crystal	system	theory	remark	result
GaSb-I	Zn in an interstitial position, charge-neutral	PBEsol (partly with r2SCAN force constants) + T-matrix and Boltzmann transport	the same calculation in r2SCAN missed its lab check; from a small supercell, whose images affect the defect strongly; the host's gap nearly or wholly closes in this functional	κph (T = 300 K, n_def = 1 × 10¹⁷ cm⁻³) 29.9 W m-1 K-1; lattice thermal conductivity κL (300 K, 1e18 defects/cm³) 29.1 W m-1 K-1; phonon thermal conductivity at 300 K and a defect density of 1 × 10¹⁹ cm⁻³ 24.5 W m-1 K-1; phonon thermal conductivity at 300 K and a defect density of 1 × 10²⁰ cm⁻³ 14.8 W m-1 K-1; κ_lat(300 K) at a defect concentration of 1×10²¹ cm⁻³ 6.77 W m-1 K-1
F-43m GaSb host with selenium incorporated at 1.56% of the antimony lattice positions (2.7×10²⁰ cm⁻³)	periodic doping, neutral charge state, lattice vectors held at pristine r2SCAN+rVV10 values, SOC off	TASK on r2SCAN geometries	the same calculation in HSE06 missed its lab check	theoretical host band gap change from the same number of free electrons alone (jellium countercharge, no dopant atoms) -0.001 eV
amorphous oxide of Ga and Zn in the atomic ratio 1:1	O atom (bonded to 2 Ga and 2 Zn; to 2 Ga and 1 Zn without the defect; 2.91 Å from the defect) at an O vacancy holding two H (charge +2; as one H on metal and a hydroxyl; the missing O was bonded to 2 Ga and 1 Zn; nearest metals Ga at 1.5 Å, Zn at 2.4 Å, Ga at 2.5 Å, Zn at 3.1 Å and Zn at 3.3 Å)	DFT-r2SCAN	such values missed their lab check; a learned potential made the glass	¹⁷O C_Q -2.88 MHz; asymmetry parameter η of the electric field gradient tensor 0.84
bare Ta(110) surface	reaction H2O → OH* + H* (dissociative adsorption), lateral cell area of 1.23 nm²	rev-vdW-DF2//r2SCAN+rVV10	r2SCAN+rVV10 missed its lab check on barriers	barrier height referenced to the adsorbed state 0.15 eV; transition-state energy relative to the separated reactants -0.53 eV; energy barrier of the reverse step 2.48 eV
amorphous oxide of Ga and Zn in the atomic ratio 2:1	Ga atom (bonded to 5 O; 3.87 Å from the defect) at an O vacancy with one H 3.0 Å away (charge -1; as H on metal; the missing O was bonded to 2 Ga and 2 Zn; the metals nearest to the vacant site are Ga at 1.1 Å, Ga at 1.7 Å, Zn at 2.5 Å, Ga at 3.2 Å and Zn at 3.4 Å)	HSE06 on r2SCAN geometries	such values missed their lab check; a learned potential made the glass; metals trap two of the electrons; includes a lasting rearrangement of the glass; the sign means little, as η is near 1	C_Q(⁷¹Ga) 4.9 MHz
Ru(0001) with one hcp-bound O atom per four top-layer Ru atoms (2×2 periodicity)	surface Ru atom (bonded to O and 9 Ru, and to S of the adsorbate; 1.1 Å below the adsorbate-free surface's top heavy atom; one of 2 alike) beside intact adsorbed SF4, coverage 0.99 × 10¹⁴ cm⁻²	r2SCAN ΔSCF on r2SCAN+rVV10 geometries	its lab check passed, but had no case like this; at best metastable, as a reacted form is lower; a bond of the surface opens	Ru 3d5/2 core-level binding energy relative to EF (calibrated against one experimental peak) 279.98 eV; Ru 3d5/2 binding energy shift relative to the substrate peak -0.01 eV; initial-state term of ΔEB(Ru 3d5/2) relative to the substrate line -0.03 eV; relaxation contribution to the Ru 3d5/2 chemical shift with respect to the substrate peak 0.02 eV
N on O's site near the interface of amorphous Al2O3 on amorphous In3GaZn2O8	0.2 Å into the amorphous Al2O3 from interface 1, at a site bonded to 3 Al	TASK	one site in one model; the same calculation in HSE06 missed its lab check	(+1/-1) charge transition level above the VBM of amorphous In3GaZn2O8 0.53 eV
bare m-HfO2(001) surface	etch step *HfBr2 + HBr(g) → *HfBr2-Br + H (on 1 O), where Br is shared with Hf (HBr splitting its H-Br bond; once the site has reacted with 2 HBr), A = 1.06 nm² per surface cell	HSE06-D3(BJ)//r2SCAN+rVV10	not checked against measurements; other bonds change too; the product isn't quite the equation's; the surface is metastable, as it has a lower form	Eb,rev 1.17 eV